Calculated properties

We ran DFT (PBEsol) on Al2CuHf2Ni3 in P3m1 (remark: without LO-TO splitting) and found that its highest zone-center phonon is 358 cm⁻¹.